According to r²SCAN, a Ga atom (bonded to 5 O; 3.19 Å from the defect) at an O vacancy holding two H (charge +2; as one H on metal and a hydroxyl; the missing O was bonded to 2 Ga and 2 Zn; nearest metals Ga at 1.8 Å, Zn at 2.2 Å, Ga at 2.3 Å, Zn at 2.5 Å and Ga at 3.2 Å) in amorphous Ga-Zn oxide (Ga:Zn = 5:1) (remark: such values missed their lab check; a learned potential made the glass) has a C_Q(⁷¹Ga) of -19.2 MHz and a η (EFG) of 0.65.

At the r²SCAN level, a regular Al-O bond near the interface of amorphous Al2O3 on amorphous In3GaZn2O8 (0.1 Å into the amorphous In3GaZn2O8 from interface 1, total charge 0, reaction: Al-O + H2 → Al-H + H-O) (remark: one path at one site in one model; not checked against measurements) shows an initial-state energy on the reaction path, measured from the bare neutral site and isolated H2 of 0.65 eV, an ETS − E(site⁰) − E(H2, gas) of 2.85 eV and a ΔEFS vs. neutral site + H2(g) of 1.88 eV.

According to transition-state theory with Eckart tunneling on PW6B95-D3(BJ)//ωB97X-D3(BJ), the gas-phase silylation Ru(dmpd)2 + SiH4 → Ru(SiH3)(dmpd) + Hdmpd (Hdmpd: 2,4-dimethyl-1,3-pentadiene, dmpd: 2,4-dimethylpentadienyl) (remark: not checked against measurements; in ωB97M-V at 300 °C it's limited by the products' separation, so only an upper bound; part of the path wasn't followed, so the barrier may be higher) has a log10(k∞/cm³ molecule⁻¹ s⁻¹) at 100 °C of -30.4, a log10(k∞/cm³ molecule⁻¹ s⁻¹) at 200 °C of -24.8, a log10(k∞/cm³ molecule⁻¹ s⁻¹) at 300 °C of -21.3 and a log10(k∞/cm³ molecule⁻¹ s⁻¹) at 400 °C of -19.1.

At the r²SCAN level, Cu (space group Fm-3m, No. 225) (constant hydrostatic P = −2 GPa, tension ∥ [100], other σij relaxed, σ and ε referenced to the state under P alone) (remark: past the first instability in r2SCAN) shows a strain perpendicular to both the pulling direction and [010] at 37.5% axial extension of -6.2 %, a strain perpendicular to both the pulling direction and [010] at 40% axial extension of -6.4 % and a strain perpendicular to both the pulling direction and [010] at 42.5% axial extension of -6.5 %.

At the HSE06 on r2SCAN geometries level, an Cu atom inserted into amorphous Hf2Si2O5N2 (charge state q = 0, lowest-energy site per supercell, averaged over supercells) (remark: not checked against measurements; a learned potential made the glass; charge or spin leaves the guest in some cells) shows a solution energy referenced to the isolated Cu atom of -1.13 eV.

At the r²SCAN level, an O atom (bonded to 1 In, 1 Ga and 1 Zn; 3.11 Å from the defect) at an O vacancy (charge +2; the missing O was bonded to 1 In, 1 Ga and 2 Zn; nearest metals Zn at 2.0 Å, Ga at 2.1 Å, In at 2.3 Å, Zn at 2.8 Å and Zn at 3.0 Å) in non-crystalline In–Ga–Zn oxide with [In]:[Ga]:[Zn] = 5:1:6 (remark: such values missed their lab check; a learned potential made the glass) shows a C_Q(¹⁷O) of 5.25 MHz and a η (EFG) of 0.14.

At the r2SCAN+rVV10 level, the reaction O-[C4H12NSi]* + Mo(NMe2)4 → O-Mo(NMe2)3* + [C4H12NSi]NMe2 (Mo(NMe2)4 = tetrakis(dimethylamido)molybdenum) at a full inhibitor layer of bis(dimethylamino)dimethylsilane (bound by SiMe2(NMe2)2 + H* → SiC4H12N* + C2H7N; 1.8 per nm²) on a-Al2O3 (7.2 OH/nm²) (cell footprint 1.11 nm²) (remark: not checked against measurements; one patch of a glass that a learned potential made; the slab has a lower form) shows an overall reaction energy, separated reactants to separated products of 0.91 eV.

At the r²SCAN level, an In atom (bonded to 5 O; to 6 O without the defect; 3.88 Å from the defect) at an O vacancy (charge +2; the missing O was bonded to 4 In; nearest metals In at 2.1 Å, In at 2.2 Å, In at 2.3 Å, In at 2.7 Å and In at 3.5 Å) in amorphous form of In2O3 (remark: such values missed their lab check, which had only other elements; a learned potential made the glass; the structure isn't a minimum in HSE06; includes a lasting rearrangement of the glass) shows a ¹¹⁵In quadrupole coupling C_Q (eQV_zz/h) of 240 MHz and a η (EFG) of 0.35.